With rev-vdW-DF2, we obtain for CH3CH2OH on F-precovered Ir(111) (11.6 F/nm²) (supercell area of 1.03 nm²) a shortest adsorbate-to-substrate O–Ir bond distance of 2.10 angstrom, a d_max(C-H) within the adsorbate of 1.14 angstrom, an intramolecular C–C bond length of the adsorbed species of 1.50 angstrom, a length of the C–O bond in the adsorbed state of 1.46 angstrom and a length of the O–H bond in the adsorbed state of 1.01 angstrom.